First-principles data

Crystal  Functional  Remark  Electronic energy of reaction [eV]  Reaction free energy ΔG(T = 200 °C, pi = 1 bar for each gas) [eV]  Reaction free energy ΔG(T = 300 °C, pi = 1 bar for each gas) [eV]  Reaction free energy ΔG(T = 400 °C, pi = 1 bar for each gas) [eV]
the reaction 1/2 [RhCl(PF3)2]2(g) + 1/3 NH3(g) → Rh(s) + 2 PF3(g) + 1/6 N2(g) + HCl(g)  r2SCAN+rVV10//rev-vdW-DF2  this method missed its lab check, putting depositions too far uphill  1.96  -0.01  -0.36  -0.71